DFT results

compound, space group, system, theory, remark, result
beta-Ga₂O₃, C2/m, "Rh atom occupying a Ga lattice site, Ga site in a shell of 6 O, mean radius 2.00 Å, charge states +1 and 0 with net moments of 1 μB and 0 μB respectively", r2SCAN, this method missed its lab check, donor level (+/0) above E_v 0.98 eV; donor level (+/0) below E_c 2.04 eV
"TiN(111), with a full layer of NH in the places of the next N", -, "I atom (no bond to the surface; accepting 3 H bonds from N; one of 2 alike) of reacted SiH2I2 (split into SiH2 (on N) and 2 × I (with no bond to the surface)), coverage 1.08 per nm²", r2SCAN on r2SCAN+rVV10 geometries, an idealized termination; other products may be lower, ground-state partial charge on I from Bader analysis -0.57 e